First-principles data

Ca₂Cs₂BrCl₅ (P4/m) | G0W0 with spin-orbit coupling | calculated band gap 8.2 eV
CsKHfF6 (P3m1) | HSE06 | calculated band gap 9.2 eV